formula, symmetry, case, theory, calculated widest gap near the Fermi level [eV], calculated gap between filled and empty levels [eV]
trigonal W3MoSeTe7, P3m1, -, HISS, 1.057, 1.057
Cs2NbSBr5, I4mm, "neutral Br-on-S antisite, 36-atom cell", DFT (PBEsol), 1.284, 0.000